r2SCAN run on K2NiF4 in I4/mmm (remark: not the ground state) finished: enthalpy of formation = -2.73 eV/atom
SevenNet-l3i5 (machine-learned potential) run on Co3FeGe in Cmcm, orthorhombic finished: enthalpy of formation = -0.18 eV/atom
MACE-MPA-0 (machine-learned potential) run on Mg3S8Zn5 in R3m, rhombohedral finished: enthalpy of formation = -1.03 eV/atom
LDA run on CoNb2Zn in P4/mmm, tetragonal (remark: doubtful: it includes the strain energy of another functional's geometry) finished: enthalpy of formation = -0.07 eV/atom
PBEsol+D3(BJ) run on Cd3HgSeTe3 in P3m1, trigonal (remark: doubtful: it includes the strain energy of another functional's geometry) finished: enthalpy of formation = -0.23 eV/atom
r2SCAN run on In3La2Se6Y in C2/m, monoclinic finished: enthalpy of formation = -1.54 eV/atom
MACE-MPA-0 (machine-learned potential) run on CuLa2N3 in Immm, orthorhombic finished: enthalpy of formation = -0.79 eV/atom
AM05 run on Pt2Se6Te in P-31m, trigonal finished: enthalpy of formation = -0.22 eV/atom
RPA@r2SCAN run on AlInLa2O6 in R-3, rhombohedral finished: enthalpy of formation = -3.16 eV/atom
optB88-vdW run on CSi5 in P2/c, monoclinic (remark: doubtful: it includes the strain energy of another functional's geometry) finished: enthalpy of formation = 0.15 eV/atom
PBEsol run on Mg2Sn2PAs3 in Cc finished: enthalpy of formation = -0.24 eV/atom
PBEsol run on In2SbTe3Tl2 in Imm2, orthorhombic finished: enthalpy of formation = -0.16 eV/atom
PET-OMat-S (machine-learned potential) run on Cd3N2 in R-3c, rhombohedral finished: enthalpy of formation = 0.52 eV/atom [observed: Cd3N2 (Sc2O3 type, Ia-3): formation enthalpy = 38.6 kcal/mol, or 0.335 eV/atom (298 K)]
PET-OMat-S (machine-learned potential) run on Ta3TiMn8Ga4 in Pm-3m finished: enthalpy of formation = -0.25 eV/atom
OFR2 run on ClCuSSr in P4/nmm, tetragonal finished: enthalpy of formation = -1.48 eV/atom
PBEsol run on Mo7Ni3 in C2/m finished: enthalpy of formation = 0.08 eV/atom
HSE06 run on La2MnO6Zn in R-3, rhombohedral finished: enthalpy of formation = -2.66 eV/atom
PBEsol run on LaIrGa2 in Cmcm finished: enthalpy of formation = -0.72 eV/atom
HSE06 run on Y4CoPtPd in P2/m finished: enthalpy of formation = -0.65 eV/atom
PET-OMat-S (machine-learned potential) run on MnAuCu in I4mm finished: enthalpy of formation = -0.06 eV/atom
SevenNet-0+D3(BJ) (machine-learned potential) run on NaCdCO3F in P-6m2 finished: enthalpy of formation = -1.74 eV/atom
PBEsol run on Br6KTc in R-3, rhombohedral (remark: doubtful: a missing or small moment may come from starting with too little spin, or none) finished: enthalpy of formation = -0.76 eV/atom
HSE06+D3(BJ) run on HfTa2S2Se4 in P3m1 (remark: doubtful: it includes the strain energy of another functional's geometry) finished: enthalpy of formation = -1.13 eV/atom
PET-OMat-S (machine-learned potential) run on Rh8Zr in I4/mmm, tetragonal finished: enthalpy of formation = -0.25 eV/atom
OFR2 run on Se5Sn2TeZr in P3m1, trigonal (remark: doubtful: it includes the strain energy of another functional's geometry) finished: enthalpy of formation = -0.69 eV/atom
PBEsol run on Co9NiTa2 in P4/mmm, tetragonal finished: enthalpy of formation = -0.14 eV/atom
HSE06 run on Ce2Cl5O2 in Cmmm, orthorhombic (remark: doubtful: it includes the strain energy of another functional's geometry) finished: enthalpy of formation = -2.25 eV/atom
BLYP run on Ba2Br6InK in R3, rhombohedral (remark: doubtful: it includes the strain energy of another functional's geometry) finished: enthalpy of formation = -2.10 eV/atom
PBEsol run on CdLaOP in R-3m, rhombohedral finished: enthalpy of formation = -1.84 eV/atom
r2SCAN run on cubic LaO3Ti in Pm-3m, cubic finished: enthalpy of formation = -3.52 eV/atom
PBEsol run on Sc9Al3O2 in P-3m1 finished: enthalpy of formation = -1.16 eV/atom
HSE06 run on Pb6SiS8 in F-43m finished: enthalpy of formation = -0.48 eV/atom